Calculated properties

According to r2SCAN meta-GGA, rhombohedral Ti4Co3Ni [R-3m] has a number of electrons in occupied 3d states per Ti atom of 3.0, a band center ε_3d − EF of occupied Ti states of -2.27 eV, a number of electrons in occupied 3d states per Co atom of 7.8, a band center ε_3d − EF of occupied Co states of -2.66 eV, a number of electrons in occupied 3d states per Ni atom of 8.8 and a band center ε_3d − EF of occupied Ni states of -2.58 eV. At the r²SCAN+rVV10 level, C16H10Br2O3 [P-1] shows a number of electrons in occupied 4p states per Br atom of 5.0 and a centre of gravity of the occupied Br 4p states with respect to the top of the valence band of -2.37 eV.